Relaxed structures from a DFT study of the asymmetric 61.9° grain boundary (1 -5 5)/(-7 -1 1) (Σ17) in A15 Mo3Si

They can include metastable forms and reference structures, such as a clean host or a free molecule. Learned potentials proposed many of the starting structures, and made any amorphous part.

A form of the boundary (270 Mo and 90 Si atoms), relaxed in r2SCAN:
360
Lattice="6.9069 0 -0.0008 3.4535 24.6626 0.0217 0.5481 -4.7186 31.1609" pbc="T T T"
Si 3.453 0 0
Mo 9.49 19.71 0.042
Mo 5.186 13.552 0.118
Si 6.929 2.419 0.419
Mo 2.593 7.348 0.351
Mo 5.185 15.985 0.389
Mo 7.767 22.125 0.46
Mo 7.748 9.77 0.606
Mo 5.168 18.396 0.708
Si 3.475 4.83 0.835
Mo 2.588 12.217 0.848
Mo 6.053 -0.126 0.861
Mo 7.782 14.663 1.095
Mo 5.162 20.801 1.09
Si 6.899 7.232 1.204
Mo 4.331 2.293 1.264
Mo 2.589 17.076 1.401
Si 3.434 9.654 1.455
Mo 5.177 23.203 1.487
Mo 6.071 4.704 1.699
Si 6.901 12.1 1.688
Mo 7.755 19.476 1.741
Mo 1.747 0.955 1.887
Si 3.455 14.552 1.945
Mo 4.322 7.111 2.071
Mo 9.511 21.876 2.145
Si 6.896 16.962 2.232
Mo 1.769 3.384 2.334
Mo 6.006 9.532 2.324
Mo 4.303 12.005 2.536
Si 3.447 19.364 2.63
Mo 7.742 24.26 2.557
Mo 1.748 5.782 2.772
Mo 6.041 14.439 2.781
Mo 6.077 2.03 2.941
Si 6.881 21.755 3.019
Mo 1.688 8.211 3.068
Mo 4.338 16.846 3.115
Mo 1.673 10.631 3.256
Mo 4.367 4.458 3.418
Mo 5.966 19.244 3.437
Si 10.39 24.121 3.408
Mo 8.635 13.096 3.503
Si 3.52 1.883 3.813
Mo 6.099 6.857 3.833
Mo 8.638 15.516 3.792
Mo 4.363 21.633 3.938
Mo 4.21 9.36 3.992
Mo 8.622 17.91 4.095
Mo 6.061 11.784 4.197
Si 6.97 4.354 4.324
Mo 5.958 23.982 4.276
Mo 8.62 20.307 4.445
Mo 4.301 14.257 4.498
Mo 0.977 1.687 4.564
Mo 6.157 16.601 4.846
Mo 3.463 6.835 4.939
Si 6.783 9.208 4.919
Mo 8.662 22.693 4.878
Si 3.301 11.726 5.037
Mo 2.618 4.115 5.123
Mo 5.277 0.421 5.24
Si 6.987 14.078 5.261
Mo 4.195 18.947 5.279
Si 3.37 16.559 5.588
Mo 5.274 2.866 5.703
Mo 7.814 6.659 5.685
Si 6.891 18.959 5.721
Mo 6.118 21.341 5.73
Mo 2.335 9.301 5.876
Mo 7.794 11.521 6.003
Mo 5.246 5.278 6.307
Si 3.305 21.241 6.324
Mo 2.782 1.345 6.366
Mo 4.815 10.216 6.461
Mo 2.692 14.131 6.501
Si 6.972 23.616 6.536
Mo 4.183 23.665 6.549
Mo 5.064 12.77 6.562
Si 7.056 1.438 6.832
Mo 7.935 16.132 6.845
Mo 0.866 3.835 6.882
Si 5.303 15.302 6.889
Mo 8.962 18.938 7.139
Si 2.724 5.598 7.345
Mo 4.467 7.414 7.555
Mo 6.082 17.721 7.551
Mo 3.623 3.228 7.778
Mo 6.49 8.88 7.768
Mo 7.203 13.535 7.757
Si 1.956 7.972 7.905
Mo 4.53 19.676 7.896
Mo 3.578 16.783 8.13
Mo 8.434 22.322 8.076
Mo 5.198 0.668 8.166
Si 5.542 22.05 8.194
Mo 7.133 6.122 8.398
Mo 8.1 10.593 8.47
Si 5.531 11.439 8.613
Mo 2.88 12.255 8.631
Mo 2.927 -0.236 8.783
Mo 7.163 20.079 8.835
Mo 1.252 1.62 8.967
Mo 4.546 13.989 9.042
Mo 6.268 3.317 9.089
Mo 3.744 9.541 9.062
Si 8.923 14.88 9.13
Mo 0.239 -1.148 9.422
Si 1.902 4.201 9.409
Mo 6.282 15.685 9.398
Mo 4.596 5.056 9.467
Mo 8.018 17.377 9.648
Mo 2.856 6.716 9.941
Si 5.46 7.612 10.017
Si 5.413 18.206 9.958
Mo 9.747 19.04 10.019
Mo 3.739 2.236 10.15
Mo 7.195 12.927 10.085
Mo 8.053 8.416 10.345
Mo 4.589 20.73 10.372
Si 8.919 21.548 10.48
Mo 6.32 10.102 10.689
Mo 3.684 16.309 10.653
Mo 6.356 22.383 10.678
Mo 4.646 -0.575 10.901
Mo 7.149 5.658 10.861
Si 2.038 10.963 10.878
Mo 4.595 11.82 11.041
Si 1.986 0.282 11.143
Mo 6.313 1.146 11.175
Mo 7.181 19.653 11.309
Mo 2.848 13.501 11.38
Mo 1.115 2.856 11.571
Mo 3.729 9.03 11.563
Si 5.426 14.359 11.582
Si 5.449 3.703 11.679
Mo 8.037 15.19 11.739
Mo 0.28 -1.626 11.906
Mo 2.866 4.545 11.922
Mo 6.313 16.871 12.082
Si 8.895 17.729 12.223
Mo 4.593 6.243 12.266
Mo 7.183 12.407 12.428
Mo 4.583 18.572 12.434
Si 1.992 7.077 12.477
Mo 3.734 1.766 12.572
Mo 6.31 7.919 12.659
Mo 9.768 20.252 12.745
Si 5.448 21.102 12.891
Mo 8.036 9.624 13.032
Mo 8.053 21.944 13.041
Mo 3.71 15.807 13.082
Si 5.437 10.464 13.214
Mo 2.873 -1.025 13.327
Mo 7.172 5.138 13.278
Mo 2.862 11.316 13.408
Si 5.461 -0.174 13.457
Mo 1.131 0.68 13.639
Mo 4.583 13.02 13.769
Mo 7.183 19.176 13.757
Mo 6.307 2.365 13.958
Mo 3.724 8.534 13.988
Si 8.91 13.865 13.954
Si 2.004 3.205 14.138
Mo 6.315 14.71 14.128
Mo 4.586 4.055 14.299
Mo 0.271 -2.102 14.373
Mo 8.043 16.4 14.461
Si 5.455 17.241 14.639
Mo 2.863 5.745 14.656
Si 5.455 6.589 14.838
Mo 7.172 11.922 14.791
Mo 9.768 18.088 14.806
Mo 3.737 1.274 15.001
Mo 8.042 7.442 15.023
Mo 4.587 19.777 15.133
Si 8.905 20.626 15.295
Mo 6.314 9.137 15.393
Mo 6.314 21.471 15.431
Mo 3.728 15.32 15.489
Si 8.906 9.986 15.582
Mo 4.591 -1.499 15.734
Mo 7.177 4.652 15.676
Mo 4.591 10.835 15.772
Si 2 -0.654 15.87
Mo 6.318 0.195 16.032
Mo 2.863 12.53 16.142
Mo 7.168 18.698 16.164
Si 5.45 13.383 16.327
Mo 1.137 1.884 16.359
Mo 3.733 8.05 16.374
Si 5.45 2.73 16.526
Mo 8.042 14.227 16.51
Mo 2.862 3.572 16.704
Mo 10.633 22.074 16.793
Mo 6.319 15.916 16.866
Mo 4.59 5.262 17.037
Si 8.901 16.767 17.028
Si 1.995 6.107 17.211
Mo 7.181 11.438 17.177
Mo 4.598 17.607 17.207
Mo 3.722 0.796 17.408
Mo 6.322 6.952 17.396
Mo 9.774 19.292 17.526
Si 5.444 20.146 17.709
Mo 8.042 8.656 17.757
Mo 8.032 20.997 17.838
Mo 3.733 14.834 17.887
Si 5.468 9.508 17.951
Mo 2.852 -1.972 18.124
Mo 7.195 4.164 18.083
Mo 2.869 10.347 18.133
Si 5.457 -1.13 18.274
Mo 1.137 -0.28 18.42
Mo 4.595 12.053 18.506
Mo 7.171 18.206 18.593
Mo 6.322 1.4 18.731
Mo 3.722 7.565 18.737
Si 8.913 12.895 18.688
Si 2.01 2.243 18.942
Mo 6.311 13.728 18.899
Mo 4.592 3.101 19.083
Mo 8.039 15.427 19.243
Mo 10.624 21.598 19.259
Mo 2.867 4.782 19.426
Si 5.456 16.269 19.486
Si 5.479 5.613 19.583
Mo 7.176 10.942 19.602
Mo 9.79 17.116 19.594
Mo 8.056 6.471 19.785
Mo 3.724 0.319 19.856
Mo 4.592 18.826 19.991
Si 8.919 19.69 20.022
Mo 6.309 8.152 20.124
Si 8.866 9.009 20.288
Mo 3.756 14.314 20.304
Mo 6.258 20.546 20.264
Mo 4.549 -2.411 20.487
Mo 7.221 3.663 20.512
Mo 4.585 9.87 20.476
Si 1.985 -1.576 20.685
Mo 6.316 -0.758 20.793
Mo 2.851 11.556 20.82
Mo 7.166 17.736 21.015
Mo 1.158 0.932 21.146
Mo 3.71 7.045 21.08
Si 5.445 12.36 21.148
Si 5.492 1.766 21.207
Mo 8.049 13.256 21.224
Mo 2.887 2.595 21.517
Mo 6.309 14.916 21.698
Mo 10.666 21.12 21.743
Mo 4.623 4.287 21.767
Si 9.003 15.771 21.756
Si 1.982 5.092 22.035
Mo 6.359 5.983 22.123
Mo 7.161 10.431 22.104
Mo 4.637 16.654 22.076
Mo 9.653 18.352 22.198
Mo 3.742 -0.107 22.33
Mo 7.978 20.208 22.382
Mo 8.025 7.717 22.534
Si 5.374 8.533 22.552
Mo 2.805 9.379 22.696
Mo 3.772 13.85 22.767
Si 5.363 -2.078 22.971
Mo 7.326 3.189 23.035
Mo 5.707 19.304 22.999
Mo 2.471 -2.35 23.09
Mo 6.375 0.296 23.27
Si 8.949 12 23.26
Mo 3.702 6.437 23.408
Mo 4.415 11.092 23.397
Mo 7.282 16.744 23.387
Mo 4.823 2.251 23.615
Mo 6.438 12.558 23.61
Si 8.181 14.374 23.821
Mo 1.943 1.034 24.026
Mo 2.97 3.84 24.32
Si 5.602 4.67 24.276
Mo 10.039 16.137 24.284
Si 3.849 18.534 24.333
Mo 6.722 -3.693 24.616
Si 3.933 -3.644 24.629
Mo 5.841 7.202 24.603
Mo 8.212 5.84 24.664
Mo 6.09 9.756 24.704
Si 7.6 -1.269 24.841
Mo 8.123 18.627 24.799
Mo 5.659 14.694 24.858
Mo 3.111 8.45 25.162
Mo 8.57 10.671 25.289
Mo 4.787 -1.369 25.435
Si 4.014 1.013 25.444
Mo 3.091 13.313 25.48
Mo 5.631 17.106 25.462
Si 7.535 3.413 25.577
Mo 6.71 1.025 25.886
Si 3.918 5.894 25.904
Mo 5.628 19.551 25.926
Mo 8.287 15.857 26.042
Si 7.604 8.246 26.128
Si 4.122 10.763 26.246
Mo 7.442 13.137 26.226
Mo 2.243 -2.721 26.287
Mo 4.748 3.371 26.319
Mo 9.927 18.285 26.601
Mo 2.285 -0.335 26.72
Mo 6.604 5.715 26.667
Si 3.935 15.618 26.842
Mo 4.946 -4.01 26.889
Mo 4.843 8.188 26.968
Mo 2.283 2.061 27.07
Mo 6.542 -1.661 27.227
Mo 6.694 10.612 27.173
Mo 4.806 13.115 27.332
Mo 2.266 4.456 27.373
Si 7.385 18.089 27.352
Mo 4.938 0.728 27.728
Mo 2.27 6.876 27.663
Mo 6.537 15.514 27.747
Si 0.515 -4.149 27.757
Mo 9.231 9.34 27.909
Mo 6.567 3.126 28.05
Si 4.023 -1.783 28.146
Mo 9.217 11.761 28.097
Mo 4.828 17.942 28.224
Mo 4.864 5.533 28.384
Mo 9.157 14.19 28.393
Si 7.458 0.608 28.535
Mo 3.163 -4.288 28.608
Mo 6.602 7.967 28.63
Mo 4.899 10.44 28.841
Mo 9.136 16.588 28.831
Si 4.009 3.009 28.933
Mo 1.393 -1.904 29.02
Mo 6.583 12.861 29.094
Si 7.45 5.42 29.22
Mo 9.158 19.017 29.278
Mo 3.15 0.496 29.424
Si 4.004 7.872 29.478
Mo 4.834 15.268 29.466
Mo 5.728 -3.231 29.678
Si 7.47 10.318 29.71
Mo 8.316 2.896 29.764
Mo 6.574 17.679 29.901
Si 4.006 12.74 29.961
Mo 5.743 -0.83 30.075
Mo 3.122 5.309 30.07
Mo 1.399 -4.565 30.282
Mo 8.317 7.755 30.317
Si 7.43 15.142 30.33
Mo 5.737 1.576 30.458
Mo 3.156 10.201 30.559
Mo 3.138 -2.153 30.705
Si 3.976 17.553 30.747
Mo 5.72 3.987 30.776
Mo 8.312 12.624 30.814
Mo 5.719 6.42 31.047
Mo 1.415 0.262 31.123

A form of the boundary (282 Mo and 94 Si atoms), relaxed in r2SCAN:
376
Lattice="6.9069 0 -0.0007 3.4535 24.6626 -0.0005 3.0433 9.3417 32.5716" pbc="T T T"
Si 5.18 12.331 0
Mo 4.327 19.714 0.083
Mo 3.451 1.207 0.194
Mo 7.765 7.359 0.267
Si 8.634 14.764 0.281
Mo 9.503 22.125 0.467
Mo 3.442 3.623 0.582
Mo 6.047 9.774 0.574
Si 5.185 17.184 0.591
Mo 7.77 12.211 0.85
Si 8.643 19.598 0.939
Mo 4.322 24.54 0.853
Mo 3.447 6.032 0.953
Mo 6.039 14.642 1.134
Mo 6.036 2.294 1.238
Mo 3.453 8.449 1.275
Si 5.192 22.009 1.312
Mo 7.777 17.064 1.453
Mo 0.852 4.71 1.63
Mo 3.454 10.873 1.563
Si 8.631 24.424 1.703
Mo 3.451 13.307 1.839
Mo 6.051 19.474 1.805
Mo 6.037 7.116 1.992
Si 1.716 2.18 2.094
Mo 3.456 15.733 2.144
Mo 7.772 21.891 2.187
Mo 7.783 9.529 2.288
Si 5.161 4.59 2.495
Mo 6.038 11.965 2.548
Mo 3.466 18.151 2.475
Mo 6.045 24.302 2.57
Mo 7.762 14.407 2.838
Mo 3.471 20.563 2.835
Si 1.73 6.995 2.856
Mo 4.306 2.06 2.959
Si 5.181 9.414 3.137
Mo 6.044 16.825 3.167
Mo 3.46 22.971 3.211
Mo 2.568 4.469 3.357
Si 8.627 11.851 3.394
Mo 7.789 19.243 3.499
Mo 10.353 25.382 3.588
Mo 4.301 6.872 3.719
Si 5.174 14.292 3.684
Mo 6.036 21.648 3.873
Mo 6.872 3.139 4.004
Mo 2.609 9.287 4.012
Si 8.648 16.712 3.998
Mo 4.313 11.747 4.252
Mo 7.803 24.039 4.263
Mo 6.895 5.54 4.41
Si 5.196 19.123 4.377
Mo 2.586 14.178 4.522
Mo 2.561 1.808 4.638
Mo 6.93 7.96 4.725
Si 8.673 21.535 4.751
Mo 4.291 16.592 4.873
Mo 6.921 10.383 4.956
Mo 4.273 4.233 5.089
Si 5.161 23.908 5.126
Mo 6.881 12.838 5.232
Mo 9.575 19.006 5.186
Si 5.121 1.66 5.51
Mo 2.559 6.641 5.482
Mo 6.897 15.262 5.535
Mo 4.407 9.057 5.702
Mo 4.297 21.415 5.653
Mo 6.947 17.669 5.85
Mo 2.538 11.513 5.911
Si 1.661 4.119 5.97
Mo 9.591 23.79 5.993
Mo 4.324 13.999 6.243
Mo 6.942 20.081 6.181
Si 5.23 6.511 6.304
Mo 4.205 26.17 6.286
Si 1.776 8.972 6.606
Mo 9.381 16.37 6.602
Mo 6.901 22.47 6.594
Si 5.254 11.418 6.746
Mo 6.015 3.913 6.802
Mo 6.815 24.88 6.946
Si 8.545 13.817 6.995
Mo 4.455 18.723 6.977
Mo 7.703 6.415 7.301
Si 5.277 16.32 7.334
Mo 3.379 2.644 7.414
Mo 9.449 21.162 7.43
Si 8.683 18.813 7.528
Mo 6.213 8.928 7.567
Mo 7.626 11.314 7.67
Mo 3.348 5.042 7.9
Mo 3.612 7.458 8.05
Si 5.337 21.018 8.048
Mo 9.31 25.844 8.088
Mo 3.671 9.988 8.201
Mo 5.928 13.836 8.23
Si 8.58 23.441 8.24
Mo 4.472 23.484 8.166
Mo 3.533 12.478 8.309
Mo 7.733 3.683 8.589
Si 3.357 14.998 8.614
Mo 7.606 15.835 8.582
Si 5.044 25.922 8.554
Mo 6.548 18.555 8.828
Mo 5.741 5.836 8.993
Mo 9.484 17.401 9.245
Mo 5.031 3.111 9.484
Mo 8.356 13.249 9.5
Mo 4.084 19.416 9.558
Si 6.892 7.858 9.732
Mo 7.136 22.11 9.739
Mo 5.056 16.485 9.886
Si 10.061 21.839 9.865
Mo 6.931 25.145 9.867
Mo 2.424 8.551 9.984
Mo 7.61 10.316 10.129
Mo 1.655 5.964 10.154
Si 3.216 11.155 10.443
Mo 5.822 11.939 10.354
Mo 8.401 19.842 10.47
Mo 9.226 24.23 10.467
Mo 2.422 3.153 10.741
Mo 10.856 26.127 10.681
Mo 4.966 9.213 10.815
Mo 4.135 13.691 10.781
Si 6.657 14.586 10.854
Si 6.794 4.091 11.073
Mo 9.292 15.394 11.119
Mo 4.992 23.336 11.09
Mo 4.124 4.832 11.297
Mo 7.562 17.109 11.347
Si 3.255 17.94 11.628
Mo 5.828 18.788 11.675
Mo 5.874 6.486 11.763
Mo 8.414 12.634 11.835
Mo 8.406 26.734 11.836
Si 3.327 7.309 11.958
Mo 4.084 20.49 12.019
Si 6.665 21.321 12.124
Mo 7.579 8.162 12.206
Mo 9.229 22.164 12.329
Mo 4.995 16.029 12.361
Mo 1.549 5.424 12.648
Mo 2.401 9.845 12.558
Si 6.687 10.67 12.592
Mo 7.495 23.886 12.57
Mo 4.132 11.534 12.831
Si 10.143 24.746 12.827
Mo 8.402 19.416 12.941
Mo 5.824 25.614 12.854
Mo 5.861 13.217 13.114
Si 3.267 14.078 13.308
Mo 11.024 27.321 13.284
Mo 5.002 8.789 13.398
Mo 7.558 14.928 13.448
Si 6.692 28.142 13.434
Mo 4.948 22.824 13.546
Mo 5.84 4.321 13.709
Mo 9.284 16.611 13.763
Si 6.7 17.482 13.89
Mo 4.119 5.994 14.114
Mo 4.105 18.326 14.08
Mo 8.428 12.127 14.204
Si 6.699 6.842 14.327
Mo 8.409 26.216 14.276
Mo 5.824 20.023 14.374
Mo 2.398 7.683 14.501
Si 10.136 20.872 14.519
Mo 7.533 21.726 14.68
Mo 4.979 15.545 14.79
Mo 7.575 9.376 14.885
Mo 9.264 23.42 14.98
Mo 1.521 4.916 15.086
Si 3.282 10.201 15.058
Si 6.684 24.284 15.115
Mo 5.857 11.054 15.198
Mo 11.014 25.129 15.318
Mo 8.417 18.941 15.391
Mo 4.123 12.753 15.521
Si 6.704 13.606 15.669
Mo 5.838 26.812 15.681
Mo 9.293 14.451 15.825
Mo 4.996 8.287 15.865
Si 10.144 27.64 15.881
Mo 4.956 22.35 15.989
Mo 7.562 16.154 16.133
Mo 7.561 28.5 16.081
Si 10.154 17.002 16.285
Mo 5.838 17.85 16.439
Mo 5.839 5.504 16.491
Mo 8.445 11.654 16.583
Si 3.256 6.364 16.691
Mo 4.108 19.553 16.746
Mo 8.404 25.717 16.707
Mo 7.563 7.192 16.891
Si 6.697 20.398 16.903
Mo 9.277 21.251 17.051
Mo 4.983 15.063 17.181
Mo 2.386 8.875 17.254
Mo 7.544 22.95 17.374
Si 6.717 9.72 17.457
Si 10.119 23.803 17.514
Mo 11.88 29.089 17.486
Mo 4.136 10.584 17.592
Mo 5.825 24.628 17.687
Mo 8.421 18.459 17.782
Mo 5.867 12.278 17.892
Si 3.265 13.132 18.053
Mo 11.002 26.321 18.071
Mo 7.576 13.981 18.198
Si 6.701 27.162 18.245
Mo 4.991 7.788 18.296
Mo 4.973 21.877 18.368
Mo 9.295 15.678 18.492
Mo 9.282 28.01 18.458
Si 6.7 16.522 18.682
Mo 4.116 17.393 18.809
Mo 7.56 29.683 18.863
Mo 8.453 11.181 19.026
Si 6.708 5.862 19.138
Mo 5.842 19.076 19.124
Mo 8.398 25.215 19.173
Mo 2.376 6.683 19.288
Si 10.133 19.926 19.264
Mo 7.539 20.788 19.458
Mo 4.999 14.588 19.631
Mo 7.576 8.39 19.718
Si 3.258 9.258 19.745
Mo 9.269 22.47 19.741
Mo 11.851 28.58 19.924
Mo 5.905 10.118 20.002
Si 6.714 23.335 19.98
Mo 11 24.159 20.014
Mo 4.172 11.84 20.243
Mo 8.406 17.975 20.211
Si 6.736 12.683 20.448
Mo 5.821 25.842 20.366
Mo 9.317 13.514 20.553
Si 10.073 26.696 20.613
Mo 4.995 7.27 20.736
Mo 4.987 21.37 20.737
Mo 7.526 27.518 20.809
Mo 7.572 15.217 20.897
Si 10.146 16.064 20.944
Mo 5.839 16.895 21.225
Mo 9.276 29.172 21.275
Mo 8.408 10.668 21.482
Mo 4.108 18.61 21.453
Si 6.606 29.914 21.499
Si 6.743 19.418 21.718
Mo 9.265 20.313 21.791
Mo 8.435 24.791 21.757
Mo 10.979 30.851 21.831
Mo 2.545 7.877 21.891
Mo 4.174 9.774 22.105
Mo 4.999 14.162 22.101
Si 10.184 22.849 22.129
Mo 7.578 22.065 22.218
Mo 5.79 23.688 22.443
Mo 11.746 28.04 22.418
Mo 10.977 25.453 22.588
Mo 6.469 8.859 22.705
Si 3.339 12.165 22.707
Mo 8.344 17.519 22.686
Mo 6.264 11.894 22.833
Si 6.509 26.146 22.84
Mo 9.316 14.588 23.014
Mo 5.045 20.755 23.072
Mo 8.37 30.893 23.088
Mo 3.916 16.603 23.327
Mo 7.659 28.168 23.578
Mo 6.852 15.449 23.744
Si 8.356 8.082 24.018
Mo 5.794 18.169 23.99
Si 10.043 19.007 23.958
Mo 5.667 30.321 23.983
Si 4.82 10.563 24.332
Mo 7.473 20.168 24.342
Mo 9.867 21.526 24.263
Mo 8.928 10.52 24.406
Mo 9.73 24.016 24.371
Mo 4.09 8.16 24.484
Si 8.064 12.986 24.524
Mo 9.788 26.546 24.522
Mo 10.052 28.962 24.672
Mo 5.774 22.69 24.902
Si 4.717 15.192 25.044
Mo 7.187 25.076 25.005
Mo 3.951 12.842 25.142
Si 8.123 17.684 25.238
Mo 10.022 31.361 25.158
Mo 5.697 27.59 25.271
Mo 6.585 9.124 25.626
Mo 8.946 15.281 25.595
Si 4.855 20.188 25.577
Si 8.146 22.586 25.826
Mo 7.386 30.091 25.77
Mo 6.499 11.534 25.978
Mo 4.019 17.634 25.97
Si 11.625 25.032 25.965
Mo 9.195 7.834 26.286
Mo 9.076 20.005 26.329
Si 8.17 27.493 26.268
Mo 6.458 13.923 26.391
Mo 3.809 10.215 26.579
Si 11.74 29.885 26.602
Mo 6.454 16.335 26.722
Mo 10.862 22.491 26.661
Mo 9.103 12.589 26.919
Mo 8.994 24.947 26.87
Mo 6.504 18.742 27.037
Mo 10.842 27.363 27.09
Si 8.28 32.344 27.062
Mo 6.52 21.166 27.34
Si 8.24 10.096 27.446
Mo 3.826 14.998 27.385
Mo 9.127 29.771 27.483
Mo 6.48 23.621 27.616
Mo 9.109 17.412 27.699
Si 4.727 12.47 27.821
Mo 6.47 26.044 27.847
Mo 10.84 32.196 27.934
Mo 10.814 19.826 28.05
Si 8.204 14.882 28.195
Mo 6.506 28.464 28.162
Mo 5.598 9.965 28.309
Mo 9.088 22.257 28.32
Si 4.752 17.292 28.574
Mo 10.792 24.717 28.56
Mo 6.528 30.865 28.568
Mo 7.364 12.356 28.699
Si 8.226 19.712 28.888
Mo 9.099 27.132 28.853
Mo 3.048 8.622 28.984
Mo 5.612 14.761 29.073
Si 4.773 22.153 29.178
Mo 10.833 29.535 29.215
Mo 9.94 11.033 29.361
Mo 7.356 17.179 29.405
Si 8.219 24.59 29.435
Mo 9.094 31.944 29.613
Mo 9.929 13.441 29.737
Mo 5.638 19.597 29.734
Si 11.671 27.009 29.716
Mo 7.356 9.702 30.002
Mo 7.362 22.039 30.023
Mo 9.934 15.853 30.097
Si 8.239 29.414 30.077
Mo 5.617 24.475 30.284
Mo 5.628 12.113 30.385
Mo 9.944 18.271 30.428
Si 11.684 31.825 30.478
Mo 7.364 26.888 30.58
Mo 9.949 20.697 30.732
Mo 7.35 14.53 30.767
Si 4.77 9.581 30.869
Mo 12.548 29.294 30.942
Mo 9.946 23.131 31.009
Mo 5.623 16.94 31.119
Si 8.208 11.995 31.26
Mo 9.948 25.555 31.297
Mo 7.364 31.71 31.334
Mo 7.362 19.362 31.438
Si 4.757 14.406 31.633
Mo 9.953 27.972 31.619
Mo 9.078 9.464 31.718
Mo 5.63 21.794 31.722
Si 8.215 16.82 31.981
Mo 7.353 24.23 31.998
Mo 9.958 30.382 31.989
Mo 3.898 11.879 32.105
Si 4.766 19.24 32.291
Mo 5.636 26.646 32.305
Mo 9.949 32.798 32.378
Mo 9.074 14.29 32.489
